crystal & symmetry & theory & remark & result \\
\hline
Na2O6IBr & Cm & DFT-PBEsol & - & mean electronic dielectric constant ε_∞ 2.329; polarization-averaged long-wavelength refractive index 1.526 \\
orthorhombic Al3P2N & #36 & DFT-PBEsol & - & formation energy from the elements -0.78 eV atom⁻¹ \\
SnGeS2 & Pmc21 & vdW-DF-C09 & - & ΔE vs. Pmn21 order -2.896 meV atom⁻¹ \\
tetragonal NbBiCa2O6 & #123 & DFT-PBE & doubtful & electronic density of states near the Fermi level (within about 0.2 eV) 0.144 states/eV per atom \\